First-principles data

1. Ca3IrO6 [P21/c], gap: HSE06, wavelength: 318, period: 87, width: 26, height: 131: Meep, on r²SCAN with the gap of HSE06 wire grid polarizer contrast ratio at 318 nm 17.5 dB, WGP transmission T (λ = 318 nm) 66 %